{"formula": "SnCuEr(11-21) slab", "sg": "P6_3/mmc, no. 194", "case": "Er-terminated, with CuSn beneath", "xc": "DFT-r2SCAN", "work function Φ [eV]": 3.40}
{"formula": "ThTe", "sg": "Pm-3m", "case": "(110) surface, ending in ThTe over ThTe", "xc": "r2SCAN+rVV10", "work function Φ [eV]": 2.62}
{"formula": "Ba2BiSb2", "sg": "Immm", "case": "(101) surface, ending in Ba over 2 Sb", "xc": "r2SCAN+rVV10", "work function Φ [eV]": 2.43}
{"formula": "HgCu2GeTeSe3(110) slab", "sg": "Cm, no. 8", "case": "Hg-terminated, with Te beneath", "xc": "r2SCAN+rVV10", "work function Φ [eV]": 4.94}
{"formula": "In4AuEu(001) slab", "sg": "Cmcm, no. 63", "case": "In-terminated, with In and EuAuIn beneath", "xc": "DFT-r2SCAN", "work function Φ [eV]": 4.16}
{"formula": "Mg24Ho5(100) slab", "sg": "I-43m, no. 217", "case": "terminated by half a plane of Mg, with Ho beneath", "xc": "DFT-r2SCAN", "work function Φ [eV]": 3.17}
{"formula": "Pt5La(10-10) slab", "sg": "P6/mmm, no. 191", "case": "terminated by half a plane of LaPt, with Pt beneath", "xc": "DFT-r2SCAN", "work function Φ [eV]": 3.25}
{"formula": "Sn3Sr5(001) slab", "sg": "I4/mcm, no. 140", "case": "Sn-terminated, with 2 Sr beneath", "xc": "DFT-r2SCAN", "work function Φ [eV]": 4.15}
{"formula": "ThSiTe(001) slab", "sg": "I4/mmm, no. 139", "case": "Te-terminated, with Th beneath", "xc": "r2SCAN+rVV10", "work function Φ [eV]": 5.09}
{"formula": "HgPd5Se(100) slab", "sg": "P4/mmm, no. 123", "case": "terminated by half a plane of Pd2Hg, with Pd3Se beneath", "xc": "DFT-r2SCAN", "work function Φ [eV]": 4.69}
{"formula": "La2CuSbS6", "sg": "P21/c", "case": "(11-1) surface, ending in S over Cu2Sb2", "xc": "DFT-r2SCAN", "work function Φ [eV]": 5.07}
{"formula": "InPt4Eu(111) slab", "sg": "F-43m, no. 216", "case": "terminated by 3 Pt, with In beneath", "xc": "DFT-r2SCAN", "work function Φ [eV]": 4.77}
{"formula": "Ni4PrB(10-10) slab", "sg": "P6/mmm, no. 191", "case": "Pr2Ni2-terminated, with NiB beneath", "xc": "DFT-r2SCAN", "work function Φ [eV]": 3.46}
{"formula": "Cd3Dy(001) slab", "sg": "Cmcm, no. 63", "case": "Cd3Dy-terminated, with Cd3Dy beneath", "xc": "DFT-r2SCAN", "work function Φ [eV]": 3.84}
{"formula": "MgCu6O8(111) slab", "sg": "Fm-3m, no. 225", "case": "terminated by 3 O, with Cu3Mg beneath", "xc": "DFT-r2SCAN", "work function Φ [eV]": 6.31}
{"formula": "Cu4Hf3Si4(001) slab", "sg": "Immm, no. 71", "case": "HfSi2-terminated, with Hf beneath", "xc": "DFT-r2SCAN", "work function Φ [eV]": 4.51}
{"formula": "SnAl2Au2(10-10) slab", "sg": "P6_3/mmc, no. 194", "case": "terminated by half a plane of Sn, with AuAl beneath", "xc": "DFT-r2SCAN", "work function Φ [eV]": 4.38}
{"formula": "YCuIn", "sg": "P-62m", "case": "(10-10) surface, ending in In over Cu", "xc": "DFT-r2SCAN", "work function Φ [eV]": 4.35}
{"formula": "ZnCu2Zr(111) slab", "sg": "Fm-3m, no. 225", "case": "terminated by half a plane of Cu, with Zn beneath", "xc": "DFT-r2SCAN", "work function Φ [eV]": 4.08}
{"formula": "Tl5Ce3(110) slab", "sg": "Cmcm, no. 63", "case": "Ce-terminated, with 2 Tl beneath", "xc": "DFT-r2SCAN", "work function Φ [eV]": 2.84}
{"formula": "SrP15(1-10) slab", "sg": "P-1, no. 2", "case": "P-terminated, with 2 P (out of 5 P), 2 P, P, 3 P (out of 5 P) and 3 P beneath", "xc": "r2SCAN+rVV10", "work function Φ [eV]": 3.81}
{"formula": "Y6Si2TeSe3(001) slab", "sg": "C2/m, no. 12", "case": "Te-terminated, with Y beneath", "xc": "r2SCAN+rVV10", "work function Φ [eV]": 4.33}
{"formula": "cubic perovskite NbBaO3(110) slab", "sg": "Pm-3m, no. 221", "case": "BaNbO-terminated, with 2 O beneath", "xc": "DFT-r2SCAN", "work function Φ [eV]": 3.49}
{"formula": "La3Ir2", "sg": "R-3", "case": "(0001) surface, ending in half a plane of La over 3 La", "xc": "DFT-r2SCAN", "work function Φ [eV]": 2.60}